Calculated properties

crystal & space group & system & theory & remark & result \\
\hline
Co2InY & Pmma & - & r2SCAN & - & magnetic moment per atom 0.82 μB/atom \\
In3Ir4O14Y & R-3m & - & AM05 & doubtful: it includes the strain energy of another functional's geometry & mixing energy relative to Y2Ir2O7 and In2Ir2O7 in the Fd-3m structure -2.626 meV per atom \\
TeZr & P4/nmm & free-standing 2D crystal, 3 layers & LDA & - & work function Φ 3.81 eV \\
IrSiTa (110) & Pnma & 8.1 Å film & r2SCAN & - & mean nearest-neighbour (NN) spacing 2.434 Å; film thickness (nucleus to nucleus) 7.229 Å; minimum interatomic distance 2.280 Å \\
Bi2Sb2Se5Te & - & free-standing 2D crystal & r2SCAN & doubtful & m_h* (harmonic average over directions) 0.935 m_0 \\
Au2InSb (11-20) & R-3m & 8.3 Å film & HSE06 & doubtful: it includes the strain energy of another functional's geometry & surface energy σ 0.44 J m-2 \\
CSc2 (11-20) & P-3m1 & 9.9 Å film & SOGGA & doubtful: it includes the strain energy of another functional's geometry & surface energy σ 1.75 J m-2 \\
AgPt2 & P21/m & - & r2SCAN+SOC & - & calculated electronic band gap 0.00 eV \\
TiPbO4 & I41md & - & r2SCAN & - & calculated widest band gap in the vicinity of the Fermi level 1.521 eV; calculated energy gap between occupied and unoccupied states 1.521 eV \\
Ge3Si & Pmma & Sb substituting for Ge (site 1 of 3), 1 in 24 & HSE06 & doubtful & substitutional energy 1.16 eV \\
Rh8V & - & (100) slab, about 8 Å thick ({110} on the underlying cubic axes), with Ir for the outermost Rh & HSE06 & - & work function Φ 4.74 eV \\
Ag2S2SeSn (100) & Cmc21 & 12.2 Å film & r2SCAN & - & calculated electronic band gap 1.20 eV \\
TiMoAl4 & I-4m2 & neutral Mo vacancy, 48-atom cell & SG4 & - & density of electronic states g(E) within roughly 0.4 eV on either side of the Fermi level 0.572 states/eV per atom \\
Fe2Pt4Pd3 & C2/m & (100) surface, 8.2 Å film & PBEsol & - & density of electronic states g(E) within roughly 0.2 eV on either side of the Fermi level 0.854 states/eV per atom; spin polarization near the Fermi level -20.14 % \\
AgSb2Te4 & R-3m & free-standing 2D crystal, 1 layer & rVV10 & - & cleavage energy E_cl 0.49 J m-2 \\
Al3Cu2RhSc3 & P-62m & - & BLYP & - & density of electronic states g(E) within roughly 0.4 eV on either side of the Fermi level 0.736 states/eV per atom \\